F atom adsorbed on the clean Ru(0001) surface, θ = 0.99 nm⁻² by rev-vdW-DF2 => minimum F-Ru distance between adsorbate F and surface Ru 2.25 Å
F(ads) on bare RuO2(110), atomic adsorption, θ = 0.85 nm⁻² by rev-vdW-DF2 => minimum F-Ru distance between adsorbate F and surface Ru 1.90 Å